Compound	Symmetry	Theory	Shear modulus of elasticity [GPa]	Tensile modulus [GPa]
monoclinic Ag2HgSnSe2S2	C2, monoclinic	r²SCAN+rVV10	12	33